Simulation summary

melt-quenched amorphous Hf0.58Zr0.3Al0.12O0.91N0.687 / DFT (r2SCAN) (remark: a learned potential made the glass) / static dielectric constant 23.8
amorphous Sb40Se50Te10 / DFT (r2SCAN) (remark: a learned potential made the glass) / static dielectric constant 33.9